hybrid DFT (HSE06) gives NaMgF3 [Pnma] a calculated energy gap of 9.40 eV.